First-principles data

| Compound | System | Method | Remark | Base-10 logarithm of the per-site net rate in s⁻¹ at 150 °C, assuming no competing reactions | Base-10 logarithm of the per-site net rate in s⁻¹ at 250 °C, assuming no competing reactions | Base-10 logarithm of the per-site net rate in s⁻¹ at 350 °C, assuming no competing reactions |
|---|---|---|---|---|---|---|
| hydroxylated monoclinic HfO2(-111), with 2.3 terminal OH and 2.3 bridging OH per nm² | reaction [C6H5N]H* + Ru(EtCp)2 → [C6H5N]Ru(EtCp)* + EtCpH (Ru(EtCp)2 = bis(ethylcyclopentadienyl)ruthenium) at a full inhibitor layer of aniline (bound by aniline + OH* → C6H6N* + H2O; 4.6 per nm²), 1.31 nm² cell, gas at 10 Pa | transition-state theory on ωB97M-V//r2SCAN+rVV10 | not checked against measurements; from a constrained structure, not a true saddle; the final products' energy is unknown; with estimated vibrations | -121.6 | -98.6 | -82.9 |